Simulation summary

At the DFT (PBEsol) level, the band of the Si-O stretch of OH bonded to Hf and Si (one mode per cell) at the reacting site before the step O-HfI3* + H → O-HfI2* + HI (earlier: HfI4 binds at O-H and loses I as HI) on alpha-cristobalite SiO2 (101) surface carrying 4.9 × 10¹⁴ single silanols/cm² (1.6 nm² per periodic cell) shows a ⟨d⟩ of the stretching bonds of 1.689 Å.